FePd2SeS (Ima2, orthorhombic) by HSE06 (remark: doubtful: it includes the strain energy of another functional's geometry) -> mixing enthalpy with respect to Ibam FePd2Se2 and Ibam FePd2S2 88.87 meV atom⁻¹